Compound  Space group  System  Theory  Remark  Calculated band gap [eV]  experimental value
ordered Mg₀.₅Zn₀.₅O  P4̄m2  under biaxial strain of +1% in the (001) plane, other dimensions fixed  WC  -  1.82  Mg0.5Zn0.5O (alloy): band gap = 4.5 eV (film, metastable solid solution)
MgHgZnO₃  Cm  under 8 GPa  revTPSS  doubtful: the gap is so narrow that the bands may be crossed or inverted  0.13  -
4H-SiC  -  under biaxial strain of +1.5% in the (0001) plane, other dimensions fixed  HSE06@PBE  -  3.15  unstrained SiC (4H, P63mc): band gap = 3.2 eV (indirect)
Os₂B₃C  Pmn2₁  -  PW91  -  0.00  -